Calculated properties

C$_7$H$_7$ClO$_4$ [P$\bar{1}$] was studied in r²SCAN+rVV10, where its electrons per atom (filled shells, C 2p) equals 2.5, its band centre from the valence band top (filled shells, C 2p) equals -5.23 eV, its electrons per atom (filled shells, H 1s) equals 0.5, its band centre from the valence band top (filled shells, H 1s) equals -6.91 eV, its electrons per atom (filled shells, O 2p) equals 4.7 and its band centre from the valence band top (filled shells, O 2p) equals -4.81 eV.
Within DFT (r2SCAN), Fe3Al [I4/mmm] is found to have a resistivity times mean free path along worst axis of 9.98 ×10⁻¹⁶ Ω m² and a spin polarisation of current of 72 %.